Computed values

With ωB97X-D3(BJ), we obtain for the gas-phase insertion Ni(tmeda)Cl2 + SiCl2 → Ni(SiCl3)(tmeda)Cl (tmeda: tetramethylethylenediamine) (remark: a ground state's spin is unsure) a d(Ni–Cl) of the broken bond in the product of 3.82 Å, a residual Ni···Cl Mayer bond order in the product after cleavage of that bond of 0.03, a Ni-Si distance in the product (new bond) of 2.34 Å, a Mayer bond order of the product's new nickel–silicon bond of 0.89, a Si-Cl distance in the product (new bond) of 2.10 Å and a Mayer bond order of the product's new silicon–chlorine bond of 1.02. Calculations on the complex between the products NiClI and HCl of the gas-phase NiCl₂ + HI protolysis (triplet state) with ωB97X-D3(BJ) yield a length of the Ni–Cl bond that is cleaved in the reaction of 2.42 Å, a MBO of the Ni–Cl bond that breaks in the reaction of 0.39, a length of the H–I bond that is cleaved in the reaction of 4.71 Å, a MBO of the H–I bond that breaks in the reaction of 0.00, a Ni–I distance (bond formed in the reaction) of 2.41 Å and a Ni-I MBO (bond formed on reaction) of 1.19.